First-principles data

compound & system & theory & remark & result \\
\hline
Hf$_{0.5}$Zr$_{0.5}$O$_2$ with the monoclinic P21/c structure, Er acceptors on 6.25% of the cation sublattice, O-site vacancies (1.56%) providing charge compensation & polar-phase (001) in-plane lattice, ε$_∥$ = 0%, this phase in its lowest-energy epitaxial orientation, single quasirandom Hf$_{15}$Zr$_{15}$Er$_2$O$_{63}$ supercell & r2SCAN+rVV10 & not checked against measurements; 4f levels left out & theoretical energy gap (counting any defect levels) 4.15 eV \\
SO$_2$ adsorbate on a hydroxylated monoclinic ZrO$_2$($\bar{1}$11) surface with a bridging OH coverage of 4.5 per nm² & molecular adsorbate, areal density 0.75 nm⁻² & r2SCAN+rVV10 & a bond of the surface opens & length of the shortest adsorbate-to-surface O-Zr bond 2.24 angstrom; length of the shortest adsorbate-to-surface S-O bond 1.62 angstrom; largest-magnitude change in S-O bond length on adsorption (signed) 0.084 angstrom \\
amorphous Ta$_2$O$_5$ with 4.7 OH per 100 Å² of surface & tetrakis(dimethylamido)hafnium adsorbed on a full inhibitor layer of butanethiol (bound by BuSH + OH* → C4H9S* + H2O; 3.1 per nm²), less one molecule per cell,, 1.27 nm² periodic slab model & transition-state theory on r2SCAN+rVV10 & not checked against measurements; one patch of a glass that a learned potential made; the slab has a lower form; with estimated vibrations & Arrhenius activation energy of molecular desorption at 250 °C 1.35 eV; log10(ν$_{des}$ / s⁻¹) for desorption of the intact molecule at 250 °C 23.7; lg(k$_{des}$/s⁻¹), molecular desorption, T = 150 °C 7.7; lg(k$_{des}$/s⁻¹), molecular desorption, T = 250 °C 10.7; lg(k$_{des}$/s⁻¹), molecular desorption, T = 350 °C 12.8 \\
the reaction CH3C(CH)(CH3)N* → CH3C(CH)CH3* + N* on Si-terminated hexagonal MoSi2(10-11) & - & rev-vdW-DF2 & - & transition-state C–N bond length for the bond being broken 2.21 angstrom; rigid-slab imaginary frequency at the first-order saddle point, given as a positive number 214 cm-1; q$_{Bader}$(ads) at the TS -2.52 e; ZPE(TS) − ZPE(reactant state) -0.08 eV \\